a Ga vacancy near the interface of HfO2 on GaN(0001), 3.5 Å into the GaN from interface 1, the Ga face, (0001), of GaN against HfO2, at a site bonded to 4 N; DFT-HSE06 (remark: one site in one model; a metastable level; this method missed its lab check); trap energy E_T − E_V for the -1/-2 transition, with respect to the GaN valence band 1.52 eV; conduction band minimum of GaN minus the (-1/-2) charge transition level 1.69 eV; (-1/-2) charge transition level above the a-HfO2 VBM 2.61 eV; E_C − E_t (-1/-2, a-HfO2) 2.94 eV
interstitial H near the interface of SiO2 on GaN(1-100), 0.9 Å into the amorphous SiO2 from interface 2, bonded to 1 O at charge +1, bonded to 1 Si at charge -1; HISS (remark: one site in one model; its depth differs with its charge; the same calculation in HSE06 missed its lab check); trap energy E_T − E_V for the +1/-1 transition, with respect to the GaN valence band 3.52 eV